Computed values

Task: estimate the MACE-MPA-0+D3(BJ) (machine-learned potential) result for the (010) surface of HfO2 (space group Pca21) (10.0 Å film).
Answer: surface energy 2.04 J/m²

Task: estimate the PET-OMat-S (machine-learned potential) result for Co2GeSi(100) surface (space group P2_1, #4) (4.5 Å slab).
Answer: surface energy 1.41 J/m²

Task: estimate the PBE result for the (110) surface of RuCuAl2 (space group P4/mmm) (8.6 Å film) (remark: doubtful: it includes the strain energy of another functional's geometry).
Answer: surface energy 1.53 J/m²

Task: estimate the PBEsol+D3(BJ) result for 2H Cu3Al martensite(100) surface (8.5 Å slab) (remark: doubtful: it includes the strain energy of another functional's geometry).
Answer: surface energy 2.34 J/m²

Task: estimate the PBE+D2 result for the (010) surface of MgAl4 (space group P-1) (18.8 Å film) (remark: doubtful: it includes the strain energy of another functional's geometry).
Answer: surface energy 1.14 J/m²

Q: What does PET-OMat-S (machine-learned potential) give for brannerite-type cadmium metavanadate(010) surface (5.3 Å slab)?
A: The surface energy is 0.55 J/m².

Q: What does PBE give for tetrapalladium sulfide(100) surface (space group P-42_1c, #114) (7.7 Å slab) (remark: doubtful: it includes the strain energy of another functional's geometry)?
A: The surface energy is 1.17 J/m².

Q: What does PBE give for Ga2PSb(11-20) surface (space group R-3m, #166) (7.4 Å slab)?
A: The surface energy is 0.48 J/m².

Q: What does r2SCAN give for Heusler TiAlRu2(110) surface (space group Fm-3m, #225) (6.4 Å slab) (remark: doubtful: it includes the strain energy of another functional's geometry)?
A: The surface energy is 2.54 J/m².

Q: What does r²SCAN+D3(BJ) give for the (001) surface of Na2Be2O3 (space group P21/c) (9.8 Å film)?
A: The surface energy is 1.19 J/m².

Task: estimate the PBEsol result for the (010) surface of AuCuSb (space group Pmm2) (10.5 Å film).
Answer: surface energy 0.72 J/m²

Task: estimate the r²SCAN+rVV10 result for the (001) surface of wulfenite (PbMoO4) (space group I41/a) (6.0 Å film).
Answer: surface energy 0.43 J/m²

Q: What does PBEsol give for the (100) surface of BaAg2As2 (space group I4/mmm) (4.5 Å film)?
A: The surface energy is 0.74 J/m².

Task: estimate the PBE+D4 result for HgZnSeTe(11-20) surface (space group R3m, #160) (8.8 Å slab) (remark: doubtful: it includes the strain energy of another functional's geometry).
Answer: surface energy 0.24 J/m²

Q: What does rev-vdW-DF2 give for the (10-10) surface of MnBi (space group P63/mmc) (14.9 Å film) (remark: doubtful: it includes the strain energy of another functional's geometry)?
A: The surface energy is 0.89 J/m².

Task: estimate the PET-MAD-S 1.6 (machine-learned potential) result for NbSiAs(100) surface (space group P4/nmm, #129) (7.0 Å slab).
Answer: surface energy 2.01 J/m²

Q: What does PBE give for monoclinic dicopper tin trisulfide(010) surface (5.6 Å slab) (remark: doubtful: it includes the strain energy of another functional's geometry)?
A: The surface energy is 0.37 J/m².

Task: estimate the PBE result for Hf3As2S3(10-10) surface (space group P-62m, #189) (6.2 Å slab).
Answer: surface energy 1.52 J/m²

Task: estimate the PBE result for molybdenum tetraphosphide(001) surface (space group C2/c, #15) (5.4 Å slab) (remark: doubtful: it includes the strain energy of another functional's geometry).
Answer: surface energy 1.00 J/m²

Q: What does r2SCAN give for TiGeSi(100) surface (space group Fdd2, #43) (6.1 Å slab) (remark: doubtful: it includes the strain energy of another functional's geometry)?
A: The surface energy is 1.88 J/m².

Q: What does PET-OMat-S (machine-learned potential) give for Mg4SSe3(11-20) surface (space group R3m, #160) (6.2 Å slab)?
A: The surface energy is 0.48 J/m².

Task: estimate the SevenNet-0 (machine-learned potential) result for the (110) surface of fcc Fe (space group Fm-3m) (7.4 Å film).
Answer: surface energy 1.94 J/m²
When Fe (γ, Fm-3m) is measured, the mean surface energy is 2.1 J/m² (polycrystal).

Q: What does TPSS give for Zn2SSe(11-20) surface (space group R3m, #160) (3.9 Å slab) (remark: doubtful: it includes the strain energy of another functional's geometry)?
A: The surface energy is 0.25 J/m².

Task: estimate the rVV10 result for RuIr(11-20) surface (space group P-6m2, #187) (8.2 Å slab) (remark: doubtful: it includes the strain energy of another functional's geometry).
Answer: surface energy 3.43 J/m²